Simulation summary

With GGA-PBE, we obtain for BIr4W4 in No. 12 a density of 19.50 g/cm³, an energy above competing phases of 109 meV/atom, a cohesive energy of 7.91 eV/atom and a states at Fermi level of 0.39 per eV per atom.
With r²SCAN, we obtain for Lu2Mo2Ni15 in No. 166 a density of 9.96 g/cm³, an energy above competing phases of 35 meV/atom, a cohesive energy of 4.90 eV/atom and a states at Fermi level of 0.91 per eV per atom.
Calculations on Pt2Sb in No. 140 with r²SCAN yield a density of 14.98 g/cm³, a cohesive energy of 4.84 eV/atom and a states at Fermi level of 0.48 per eV per atom.
Calculations on LiScAs2O7 in C2 with r²SCAN yield a density of 3.80 g/cm³, an energy above competing phases of 0 meV/atom and a cohesive energy of 4.97 eV/atom.
Calculations on Gd(OH)2Cl in P4mm with r²SCAN+rVV10 yield a density of 4.33 g/cm³, an energy above competing phases of 239 meV/atom and a cohesive energy of 4.75 eV/atom.
With GGA-PBE, we obtain for CaCo5 in P6/mmm a density of 6.63 g/cm³, an energy above competing phases of 86 meV/atom, a cohesive energy of 4.42 eV/atom and a states at Fermi level of 1.57 per eV per atom.
With r²SCAN+rVV10, we obtain for B2F2O3Pb in No. 185 a density of 6.39 g/cm³, an energy above competing phases of -22 meV/atom and a cohesive energy of 5.89 eV/atom.
With r²SCAN+U+rVV10, we obtain for HMnO4Sr2 in No. 4 a density of 4.98 g/cm³ and an energy above competing phases of 19 meV/atom.